Calculated properties

r2SCAN+rVV10 run on fluorinated anatase TiO2(101) with 5.2 terminal and 5.2 bridging F per nm², etch step *TiF + HF(g) → *TiF-F + H (on 1 O), where F is shared with Ti (HF splitting its H-F bond), at a site with one Ti that starts bonded to O at 1.86, O at 1.93, O at 1.93, O at 1.96, O at 2.00 and F at 1.98 Å, 1.16 nm² cell (remark: the product has a lower form; charges from the smooth valence density) finished: summed Bader partial charge of the atoms supplied by the gas (after reaction, before product desorption) = 0.03 e
r2SCAN+rVV10 run on (2×1)-reconstructed diamond(100), dimer atoms each terminated by one H, etch step (*C)2(*CH)CH + H2O(g) → (*C)2CH(OH) + *CH2 (H2O breaking the C-C dimer bond), 1.01 nm² cell (remark: charges from the smooth valence density) finished: summed Bader partial charge of the atoms supplied by the gas (after reaction, before product desorption) = -0.46 e